DFT results

We ran r2SCAN+rVV10 on a surface Si atom (bonded to 3 Si, and to C of the adsorbate; 0.4 Å below the adsorbate-free surface's top heavy atom; one of 2 alike) beside intact adsorbed CF2 on bare Si(100) slab with p(2×2) dimer buckling (θ = 0.85 nm⁻²) and found that its lower end of the Si–Si bond-length range is 2.35 angstrom, its largest bonded Si–Si distance is 2.37 angstrom and its surface–adsorbate Si–C bond length is 1.96 angstrom.